With GGA-PBEsol, we obtain for a (11-20)-oriented Nb2BP surface (P63/mmc) (8.4-Å-thick slab) (remark: doubtful: it includes the strain energy of another functional's geometry) a specific surface energy of 3.1 J/m². Calculations on the (100) surface of Be2Cd3S4Te (I-4m2) (3.9 Å film) with PET-OMAD-S (machine-learned potential) yield a specific surface energy of 0.3 J/m². With GGA-PBE, we obtain for a (010)-oriented GeSi3C surface (Cm) (5.3-Å-thick slab) (remark: doubtful: it includes the strain energy of another functional's geometry) a specific surface energy of 1.3 J/m². With r2SCAN meta-GGA, we obtain for the (11-20) surface of TiCrC2 (R-3m) (8.8 Å film) a specific surface energy of 2.9 J/m². With EAM (force field), we obtain for the (010) surface of W3Ag2 (Fmmm) (6.7 Å film) a specific surface energy of 1.8 J/m². Calculations on a (010)-oriented NiPdSi2 surface (Pmn21) (5.4-Å-thick slab) with r2SCAN meta-GGA yield a specific surface energy of 1.8 J/m². Calculations on the (11-20) surface of Al2AsBi (R3m) (4.2 Å film) with PBE+D3 (remark: doubtful: it includes the strain energy of another functional's geometry) yield a specific surface energy of 0.5 J/m². With PET-OMat-S (machine-learned potential), we obtain for the (010) surface of SrLaPd4As4 (C2/m) (8.6 Å film) a specific surface energy of 0.7 J/m². With SevenNet-l3i5 (machine-learned potential), we obtain for a (11-20)-oriented theta-tantalum mononitride surface (8.8-Å-thick slab) a specific surface energy of 2.5 J/m². Calculations on a (11-20)-oriented ordered AlAs0.5Sb0.5 surface (R3m) (4.2-Å-thick slab) with PET-OMat-S+D3(BJ) (machine-learned potential) yield a specific surface energy of 0.7 J/m². Calculations on a (001)-oriented RhRu surface (C2/m) (12.3-Å-thick slab) with r2SCAN meta-GGA yield a specific surface energy of 2.8 J/m². With GGA-PBEsol, we obtain for a (100)-oriented BiCuOTe surface (P4/nmm) (4.0-Å-thick slab) a specific surface energy of 0.4 J/m².